DFT results

[r²SCAN] MoWSi3C5 (space group R3m) (remark: without LO-TO splitting): highest Γ-point phonon frequency = 816 cm⁻¹
[r²SCAN] ZnIrSr2C (space group P4/mmm): density = 6.375 g cm⁻³, mean nearest-neighbour distance = 2.538 angstrom, unit-cell parameter a = 5.482 angstrom, unit-cell parameter c = 3.856 angstrom, mean bond length between the Zn site and its 8 nearest neighbours = 3.351 angstrom